Computed values

r2SCAN gives an In atom (bonded to 5 O; to 6 O without the defect; 2.48 Å from the defect) at an O vacancy holding two H (charge 0; as two H on metals; the missing O was bonded to 3 In and 1 Zn; nearest metals In at 2.1 Å, Zn at 2.3 Å, In at 2.5 Å, In at 2.6 Å and Zn at 3.4 Å) in amorphous In-Ga-Zn oxide (In:Ga:Zn = 1:1:2) (remark: such values missed their lab check, which had only other elements; a learned potential made the glass; includes a lasting rearrangement of the glass) a ¹¹⁵In NQCC (C_Q) of 199 MHz and an asymmetry parameter of the nuclear quadrupole interaction of 0.60.